Calculations on Hf6PtPd (space group Pm-3) with HSE06 yield a ΔE<sub>f</sub> of -0.40 eV/atom.